First-principles data

* intermetallic GdCoGa2 (space group No. 65): r2SCAN meta-GGA field gradient Vzz (Gd) 8.21 ×10²¹ V/m², field gradient's asymmetry (Gd) 0.20, quadrupole coupling size (Gd) 252 MHz, highest NQR line (Gd) 127 MHz, field gradient Vzz (Co) -5.26 ×10²¹ V/m², field gradient's asymmetry (Co) 0.31
* intermetallic YbPdIn2 (space group No. 63): r2SCAN meta-GGA quadrupole coupling size (In) 139 MHz, highest NQR line (In) 22.8 MHz